r2SCAN meta-GGA run on H_i in a-InGaZnO4, Zn–H–Zn bridge in charge state -1, bonds of 1.62 and 1.71 Å, min. H···O separation 2.53 Å (remark: a learned potential made the glass; this method's wavenumbers just missed their lab check) finished: highest harmonic wavenumber of H = 1571 cm-1, Bader charge of H = -0.42 e